Calculated properties

Formula & Symmetry & Case & Theory & Remark & Result \\
\hline
AlFe$_3$Y$_2$ & R$\bar{3}$m & Fe$_{Al}^{0}$, 24-atom host supercell & r2SCAN & doubtful & net magnetic moment of the simulation cell (spin only) 23.97 μ_B \\
L21 Co$_2$MnSn & - & Bi$_{Sn}$, 1 out of 8 & PBEsol & doubtful & net magnetic moment of the simulation cell (spin only) 41.07 μ_B \\
Br$_4$CsLi$_2$Rb & Amm2 & Se$_{Br}$ (site 2 of 3), 1 out of 16 & PBEsol & - & net magnetic moment of the simulation cell (spin only) 1 μ_B; largest atomic spin magnetic moment 0.591 μ_B \\
α-PbO2-type tin(IV) oxide & Pbcn & W$_{Sn}$, 1 out of 8 & HISS & - & net magnetic moment of the simulation cell (spin only) 2 μ_B \\